Calculations on rhombohedral Ge7SSe5Te (R3m) with r2SCAN yield a direction-averaged hole mass mh (harmonic mean) of 0.440 m_0.

With PBEsol, we obtain for tetragonal RbCl2 (I4/mmm) (+3% biaxial strain in (110), no Poisson relaxation) a strain energy of 4.454 meV/atom and a ⟨σ∥⟩ (tension positive) of 0.646 GPa.

Calculations on cubic BaSrHgSi (F-43m) with r2SCAN yield a volume of 31.8 Å³ per atom.

Calculations on monoclinic C6H8Cl2N2Pd (P2/c) (-1% isotropic strain within the (010) plane) with r²SCAN+rVV10 yield an electron effective mass of 1.66 m_0.